formula  symmetry  theory  mass density [g cm⁻³]  energy relative to the most stable decomposition products [meV/atom]  cohesive energy E_c [eV per atom]  DOS at the Fermi level [per eV per atom]
tetragonal Cu9 Mn4 Ni3  P4/mmm, #123  r²SCAN  8.44  49  3.94  0.44